Computed values

r²SCAN-D4//ωB97X-D3(BJ) run on the gas-phase dissociative ionization e⁻ + MeCHO → HCO⁺ + CH3 + 2 e⁻, parent molecule: acetaldehyde finished: thermodynamic threshold energy at 0 K = 11.77 eV
B2GP-PLYP-D3(BJ)//ωB97X-D3(BJ) run on gas-phase ion-pair formation e⁻ + Sn(OH)(Me-amd) → Sn(OH)⁺ + Me-amd⁻ + e⁻, Me-amd: N,N'-dimethylacetamidinato (remark: not checked against measurements) finished: thermodynamic threshold energy at 0 K = 8.55 eV
B2GP-PLYP-D3(BJ)//ωB97X-D3(BJ) run on the gas-phase dissociative electron attachment e⁻ + Si(iBu)F2 → Si(iBu)F⁻ + F (remark: not checked against measurements) finished: thermodynamic threshold energy at 0 K = 4.77 eV
ωB97M-V//ωB97X-D3(BJ) run on dissociative electron attachment to gas-phase RuCl₂Br₂ yielding Br⁻ and RuCl₂Br (remark: not checked against measurements) finished: thermodynamic threshold energy at 0 K = -1.43 eV